Calculated properties

β-trisilicon tetranitride, complex of a hydrogen interstitial and titanium substituting for silicon, charge -2, spin 1/2, about Cs symmetry, nucleus: N with 2 Si at 1.62 to 1.67 Å and 1 Ti at 1.98 Å, 1.98 Å from the atom with the most spin, mean of 2 alike by DFT-HSE06 => net p spin on the atom (in its PAW sphere) 0.006 electrons